Within DFT-LDA, ScZnIn₂ (Cmcm) (remark: doubtful: it includes the strain energy of another functional's geometry) is found to have a formation energy of -0.32 eV/atom.

Within WC, MoCoNiSi₃ (Pm) (remark: doubtful: it includes the strain energy of another functional's geometry) is found to have a formation energy of -0.35 eV/atom.

Within DFT (PBEsol), Y₃CuZnAg (I4/mmm) is found to have a formation energy of -0.30 eV/atom.

A 2D sheet of MgAl₂Se₄ (R-3m) (1L nanosheet) was studied in DFT-LDA, where its formation energy equals -0.94 eV/atom.

Within DFT-LDA, Sr₂CuGe₂ (C2/m) (remark: doubtful: it includes the strain energy of another functional's geometry) is found to have a formation energy of -0.51 eV/atom.

HfZrCN (P3m1) was studied in optB88-vdW (remark: doubtful: it includes the strain energy of another functional's geometry), where its formation energy equals -1.39 eV/atom.

Within DFT (PBEsol), GaLuO₃ (Cmcm) is found to have a formation energy of -2.76 eV/atom.

Within r2SCAN meta-GGA, ordered Zn₂MgIn₀.₂₅Ga₀.₇₅ (P-1) is found to have a formation energy of 0.02 eV/atom.

Within rVV10, PtVMoSe₆ (Cm) is found to have a formation energy of -0.46 eV/atom.

Within DFT (PBEsol), Ca3Hg2As4 (C2/m) is found to have a formation energy of -0.74 eV/atom.

Within r2SCAN meta-GGA, ordered Sr₀.₅Ca₀.₅LaAgTe₃ (Pm) is found to have a formation energy of -1.47 eV/atom.

Ca₂CdAsSb (Cmc2₁) was studied in WC (remark: doubtful: it includes the strain energy of another functional's geometry), where its formation energy equals -0.93 eV/atom.